Simulation summary

According to SOGGA, GaAlP₂ (R3̄m) (+3% biaxial strain in the (0001) plane, other dimensions held) has a min. optical phonon freq. at Γ (imag. as negative) of 56.12 cm⁻¹.
At the PBEsol level, Pd₃AuZn₄ (P4/mmm) shows a min. optical phonon freq. at Γ (imag. as negative) of 53.41 cm⁻¹, an ab-plane electron-phonon resistivity at 300 K of 8.774 μΩ cm, a phonon-limited electrical resistivity ρ_c at 300 K of 6.181 μΩ cm, a dimensionless electron–phonon coupling λ_el-ph of 0.323 and a mean free path of electrons at 300 K of 18.20 nm.
According to PBEsol, MoNiAl (Imma) has a bulk modulus B_0 of 219 GPa.
According to LDA, AgCu3 (Pmmm) has a volume per atom of 12.3 Å³/atom.
At the r2SCAN level, BAl₃P₃As (Pm) shows a formation energy of -0.44 eV per atom.
At the HISS+SOC level, LaNiBi (F-43m) shows a computed band gap of 0.33 eV.
According to BEEF-vdW, Ba₃PdAs₄ (Immm) has a volume per atom of 31.6 Å³/atom.
According to HSE06, NbVRu₂ (P4/mmm) has a bulk modulus B_0 of 267 GPa.
At the r2SCAN+rVV10 level, α-SnSe (Pnma) (-0.8% uniaxial strain along [100]) shows a strain energy per atom of 0.249 meV per atom and a uniaxial tensile stress (negative in compression) of -0.368 GPa.
According to MACE-MPA-0 (machine-learned potential), BaAgGe₃ (I4mm) has a bulk modulus B_0 of 53 GPa.
At the rev-vdW-DF2 level, CaPdTe (P6̄m2) shows an average DOS within approximately ±0.2 eV of the Fermi level of 0.216 states/eV per atom, an average Fermi velocity of 4.260 10⁵ m/s, a Hill shear modulus of 13.84 GPa, an isotropic Young's modulus in the Voigt–Reuss–Hill (VRH) scheme of 38.58 GPa, a stiffness matrix element C11 of 112.5 GPa and a stiffness matrix element C12 of 100.3 GPa.
According to r2SCAN, BaMgPH (P6₃mc) (-3% biaxial strain in the (0001) plane, other dimensions held) has an ε_s of 11.5.
According to r2SCAN, BaCd₂O₃ (P3̄m1) has a mean nearest-neighbour distance of 2.454 Å, a lattice constant a of 3.552 Å, a unit-cell edge length c of 8.449 Å and an average nearest-neighbor distance at the 6-coordinate Ba site of 2.643 Å.
At the PBEsol level, Sn₅HgSe₆ (C2/m) shows a min. optical phonon freq. at Γ (imag. as negative) of 33.65 cm⁻¹.
According to PBEsol, BaSrMgB₂S₆ (Cm) (+2% biaxial strain in the (100) plane, other dimensions held) has a strain energy per atom of 6.380 meV per atom and a mean biaxial stress (tension positive) of 2.287 GPa.
At the r2SCAN level, 15R-SiC (R3m) (at 10 GPa) shows a lattice constant a of 3.037 Å, a unit-cell edge length c of 37.26 Å, a D_calc of 3.356 g/cc, a mean nearest-neighbour distance of 1.859 Å, a shortest bond length from Si to its first coordination sphere of 1.858 Å and a longest Si–X distance (X = first-shell neighbor) of 1.868 Å. In experiments on SiC (15R, R3m) at ambient pressure, a = 3.08, c = 37.801 Å and the density is 3.21 g/cm³.
According to PBEsol, Sc₆Sn₂O (Fm3̄m) has a computed band gap of 0.00 eV.
At the PBEsol level, C49 HfSi2 (Cmcm) (at 4 GPa) shows a min. optical phonon freq. at Γ (imag. as negative) of 122.5 cm⁻¹.
According to MS-PBEl, Ba2PdAuP2 (P-6m2) (at 4 GPa) has a volume per atom of 23.9 Å³/atom.
According to HSE06, Ga₃AlSb₄ (Amm2) has a computed band gap of 0.92 eV.
According to LDA, ScSbMn2O6 (R3) (remark: not the ground state) has a magnetic moment per atom of 1.00 μB/atom.
At the SevenNet-0 (machine-learned potential) level, SrPd2SiAs (I4mm) shows a bulk modulus B_0 of 96 GPa.
At the GLLB-SC level, MgHfSe₃ (R3̄) shows a computed band gap of 2.38 eV.
According to PBEsol, Ba₂Sc₂O₅ (P4/mmm) (at 3 GPa) has a volume per atom of 15.0 Å³/atom.